Calculated properties

With r²SCAN+rVV10, we obtain for BaS2 (space group C2/c) a rise of pressure for each kelvin at fixed volume and 300 K by r2SCAN of 1.54 MPa/K.